Computed values

monoclinic HfO2 [P21/c], interstitial Hf, net spin 0 μB at charge +4 and 1 μB at charge +3 by DD-r2SCAN (remark: an unsure charge correction; such values missed their lab check) -> vertical luminescence energy for conduction-band electron capture, initial defect charge +4 2.00 eV, vertical photoionization energy for electron emission from charge state +3 3.77 eV